Computed values

Within LC-ωPBE-D3(BJ)/SMD//B3LYP-D4 with no outer waters, the aqueous conversion of [TiO(C4H6O6)(H2O)4]²⁺ (distorted octahedral, singlet, ligand bound by 1 carboxyl O, protonated at alcohol O ×2 and carboxyl O ×2) to [Ti(C4H5O6)(OH)(H2O)3]²⁺ (octahedral, singlet, ligand bound by 1 alcohol O and 1 carboxyl O, protonated at alcohol O and carboxyl O ×2) (balanced by liquid water; ligand, in any protonation state: L-tartrate) (remark: not checked against measurements) is found to have a change in standard Gibbs free energy at 25 °C of -8.2 kJ mol⁻¹. Within r2SCAN on r2SCAN+rVV10 geometries, a slab model of the orthorhombic Pca21 Hf0.5Zr0.5O2 (101) surface (free-standing, 8 cation layers) (polar axis c, Hf and Zr in alternate planes, with 1 × (F⁻ added on the positive face and H⁺ added on the negative face) per 37 Å² cell) (remark: not checked against measurements) is found to have a surface energy γ (mean of both faces, relative to the crystal and free HF at 0 K) of 1.15 J/m^2, a formation energy relative to monoclinic P21/c bulk and gas-phase HF at 0 K of 384.1 meV per cation, an E_rel of the parent crystal (reference: bulk monoclinic P21/c) of 54.6 meV per cation and an adsorption energy ΔE_ads of HF on the bare slab, normalized per pair of surface charges added (negative if stabilizing) of -3.691 eV. Within DLPNO-CCSD(T)/CBS//B3LYP-D4 plus ωB97M-V/SMD solvation with no outer waters, [Sn(OH)4(H2O)2](aq) + H3PO4(aq) = [Sn(H2PO4)(OH)3(H2O)2](aq) + H2O (ligand, in any protonation state: phosphate) (remark: not checked against measurements, and ωB97M-V/SMD's mean absolute error on binding constants is 8.1 log units) is found to have a log K at 25 °C of 7.4. an isolated Cl⁰–Pt⁰ atom pair (lowest electronic state found, relative to the separate atoms) was studied in scalar-relativistic r2SCAN (remark: not checked against measurements; lacks spin-orbit coupling, which matters here), where its E_int at R = 1.6 Å equals 3.471 eV, its E_int at R = 1.8 Å equals -1.771 eV and its E_int at R = 2 Å equals -3.401 eV. Within rev-vdW-DF2//r2SCAN+rVV10, the reaction Mo(cht)(CO)3 → Mo(cht)(CO)2* + CO* (Mo(cht)(CO)3 = tricarbonyl(cycloheptatriene)molybdenum) at a full inhibitor layer of 3-hexyne (bound by hexyne → C6H9* + ½ H2; 3.3 per nm²) on pristine Mo(110) (1.54 nm² cell) (remark: not checked against measurements) is found to have a reaction energy to the adsorbed products, relative to the separated reactants of -0.13 eV. Within rev-vdW-DF2, cyclo[C(C)CHCHCHCH]* + * → cyclo[C(C)CCHCHCH]* + H* over Rh(211) (remark: not checked against measurements) is found to have a reaction energy for separately adsorbed reactants and products of 0.27 eV. Within r2SCAN on rescaled PBEsol geometries, cubic CoAl (Pm-3m, #221) (remark: not checked against measurements) is found to have a bulk ballistic G/A along [001] (T = 300 K) of 0.416 ×10¹⁵ S/m². A Si atom (in C2H6ClSi; bonded to 2 C and Cl, and to O of the surface) of the adsorbed product of the step O-H* + SiMe3Cl → O-SiMe2Cl* + CH4 on OH-terminated amorphous SiO2 (4.1 OH nm⁻²) (coverage 0.69 per nm²) was studied in PBEsol ΔSCF on r2SCAN+rVV10 geometries (remark: not checked against measurements; one small patch, and a learned potential made the glass; the surface is metastable, as it has a lower form; the product may have lower forms), where its Si 2p3/2 binding energy minus that of Si bonded to 3 C and one Cl in Si(CH3)3Cl gas equals 0.80 eV. H2 adsorbed on a full inhibitor layer of aniline (bound by aniline + OH* → C6H6N* + H2O; 2.7 per nm²) on amorphous TiO2 surface with an OH density of 4.1 nm⁻² (1.46 nm² cell) was studied in rev-vdW-DF2//r2SCAN+rVV10 (remark: r2SCAN+rVV10 missed its lab check on layers' densities and losses; one patch of a glass that a learned potential made), where its adsorption energy for molecular (undissociated) adsorption, negative if favourable equals -0.14 eV. the breakup of free MnCl(CO)5⁺ into the CO⁺ fragment ion and its neutral partner MnCl(CO)4 was studied in ωB97M-V//ωB97X-D3(BJ) (remark: not checked against measurements; the double hybrid and the other functionals disagree; a ground state's spin is unsure), where its dissociation energy D_0 equals 7.05 eV. monoclinic (P21/c) HfO2 with Fe on 6.25% of the cation sites and compensating vacancies on 1.56% of the O sites (stress-free, one quasi-random Hf30Fe2O63 cell) was studied in HSE06 hybrid DFT (remark: not checked against measurements), where its average ion-clamped dielectric constant ε_∞ equals 4.30. Within transition-state theory on rev-vdW-DF2//r2SCAN+rVV10, the reaction O-H* + Mo(PhEt)2 → O-Mo(PhEt)(PhEt·H)* (Mo(PhEt)2 = bis(ethylbenzene)molybdenum) at a full inhibitor layer of acetylacetone (enol) (bound by Hacac + OH* → C5H7O2* + H2O; 3.6 per nm²) on amorphous Al2O3 with 7.2 OH per nm² (1.11 nm² cell, gas at 10 Pa) (remark: not checked against measurements; a higher saddle may lie on the way; crowded by its periodic images; one patch of a glass that a learned potential made; the product can fall back, so it assumes a further step that takes 1 s; the slab has a lower form; with estimated vibrations) is found to have a log₁₀ of the net reaction rate per surface site (s⁻¹) at 150 °C, side reactions ignored of -51.0, a log₁₀ of the net reaction rate per surface site (s⁻¹) at 250 °C, side reactions ignored of -42.9 and a log₁₀ of the net reaction rate per surface site (s⁻¹) at 350 °C, side reactions ignored of -38.6. A Zn atom (bonded to 3 O and 1 H; to 4 O without the defect; 1.75 Å from the defect) at interstitial H (charge -1; as H on metal; nearest metals Zn at 1.6 Å, Zn at 1.7 Å, Zn at 2.2 Å, Zn at 2.8 Å and Zn at 3.2 Å) in a-GaZnO (Ga:Zn = 1:5) was studied in LAK on r2SCAN geometries (remark: such values missed their lab check; a learned potential made the glass; usually not the lowest form at this charge; includes a lasting rearrangement of the glass), where its ⁶⁷Zn NMR quadrupolar coupling parameter C_Q equals 21.8 MHz. An In atom (with a share of the trapped electrons; neighbours O at 2.18, 2.19, 2.22, 2.23 and 2.37 Å; nearest metal In at 2.79 Å; 2.87 Å from the defect) at interstitial H (charge -1; as a hydroxyl; nearest metals Zn at 2.4 Å, Zn at 2.5 Å, In at 2.8 Å, In at 2.9 Å and In at 2.9 Å) in amorphous indium gallium zinc oxide with an atomic ratio of In:Ga:Zn = 2:2:1 was studied in r2SCAN meta-GGA (remark: not checked against measurements; a learned potential made the glass; metals trap two of the electrons, and in HSE06 such forms are almost never as stable as charge +1; includes a lasting rearrangement of the glass; without the cell's charged background, about 0.2 eV higher per unit of positive charge; with the core hole its sign may differ), where its initial-state ΔBE(In 1s) vs. the In mean in the defect-free film equals 0.02 eV and its initial-state In 1s core-level binding energy shift relative to the same atom in the defect-free structure equals -0.10 eV. Within PW6B95-D3(BJ)//ωB97X-D3(BJ), the gas-phase reaction Al(CH3CH(CH3)O)(CH3)2 + cyclo[OSiH2OSiH2] → Al(OSiH2OSiH2CH3)(CH3CH(CH3)O)(CH3) (second reactant: a molecular model of a siloxane ring of two Si; surface modeled: silica) (remark: not checked against measurements) is found to have an activation enthalpy at 298 K relative to the separated reactants on the singlet surface of -58.9 kJ mol⁻¹. Within rev-vdW-DF2, MoCl adsorbed on the silicon-terminated (112) face of tetragonal MoSi2 already carrying 7.3 silicon adatoms per square nanometer (1.24 nm² cell) (remark: this method missed its lab check on clean surfaces; the surface itself rearranges; the layer rearranges into a higher form than its reference, and a lower one may exist; the search may have missed a lower arrangement of the layer) is found to have a reaction energy of formation from solid molybdenum, gaseous HCl and gaseous H2 of -1.53 eV and a shift in adsorption energy vs. the clean surface (positive if weaker) of -0.11 eV. the aqueous species Cu(C4H3O6)(H2O)3⁻ (square pyramidal, doublet, ligand bound by 1 alcohol O and 1 carboxyl O, protonated at alcohol O; ligand, in any protonation state: L-tartrate) was studied in ωB97M-V/SMD//B3LYP-D4 with no outer waters, where its partial charge on Cu from IAO population analysis equals 1.38 e, its intrinsic atomic orbital charge on the L-tartrate ligand equals -2.52 e, its mean IAO fragment charge per aquo ligand equals 0.05 e, its most positive H atomic charge (IAO) equals 0.439 e and its net spin population (α − β) on Cu equals 0.72. Within CCSD(T)//ωB97X-D3(BJ), the gas-phase ion-pair formation e⁻ + SiMe3(SMe) → SiMe3⁺ + SMe⁻ + e⁻ (remark: not checked against measurements) is found to have a reaction threshold energy from thermochemistry at 0 K of 8.32 eV. Within r2SCAN + harmonic transition-state theory, hydrogen diffusing interstitially in cubic Mo3Al (Pm-3n, #223) (no tunneling) (remark: not checked against measurements) is found to have a diffusion coefficient ratio D(²H)/D(¹H) at 100 °C of 0.77, a diffusion coefficient ratio D(²H)/D(¹H) at 400 °C of 0.74 and a diffusion coefficient ratio D(²H)/D(¹H) at 800 °C of 0.72. Within transition-state theory on RPBE//r2SCAN+rVV10, the reaction SiH4(g) → SiH3* + H* (dissociative adsorption; SiH3 goes to the N atom and H to the Ga atom) at two bonded surface atoms (bare Ga and bare N) on clean GaN(10-10) surface (1.32 nm² cell) (remark: r2SCAN+rVV10 missed its lab check on barriers) is found to have a log10 of the rate in s⁻¹ per unoccupied site for gas-phase reactant at 1 Torr crossing the barrier at 700 °C of 0.5, a log10 of the rate in s⁻¹ per unoccupied site for gas-phase reactant at 1 Torr crossing the barrier at 900 °C of 0.9 and a log10 of the rate in s⁻¹ per unoccupied site for gas-phase reactant at 1 Torr crossing the barrier at 1100 °C of 1.2. Within B2GP-PLYP-D3(BJ)//ωB97X-D3(BJ), the gas-phase dissociation NbOCl2 → NbOCl + Cl (remark: not checked against measurements) is found to have a bond cleavage energy at 0 K of 4.90 eV. A Ga atom (bonded to 4 O; to 5 O without the defect; 2.41 Å from the defect) at an O vacancy holding one H (charge +1; as H on metal; the missing O was bonded to 2 Ga and 2 Zn; nearest metals Ga at 1.9 Å, Zn at 2.0 Å, Zn at 2.3 Å, Ga at 2.4 Å and Ga at 3.2 Å) in a-GaZnO (Ga:Zn = 5:1) was studied in r2SCAN meta-GGA (remark: not checked against measurements; a learned potential made the glass; without the cell's charged background, about 0.2 eV higher per unit of positive charge; with the core hole its sign may differ), where its initial-state ΔBE(Ga 1s) vs. the Ga mean in the defect-free film equals 0.49 eV and its initial-state Ga 1s core-level binding energy shift relative to the same atom in the defect-free structure equals 0.51 eV. Within r2SCAN+rVV10, Co_3 on clean TiN(100) (lowest flat-lying form) is found to have a closest Co···Co contact within the cluster of 2.27 Å, a minimum distance to surface N atoms of 1.84 Å, a net Bader charge of the cluster of -0.08 e, a cluster net spin magnetic moment from Hirshfeld analysis of 5.6 μB and a cluster/support interaction energy with the isolated cluster kept at its adsorbed geometry (positive for attraction) of 5.32 eV. Within DFT (PBEsol), orthorhombic YTe3 (Cmcm, #63) (r2SCAN structure, axes a < c < b) (remark: without dispersion, so weakly bound layers or chains may lie too far apart) is found to have a v_F (Fermi-surface average) of 14.1 ×10⁵ m/s.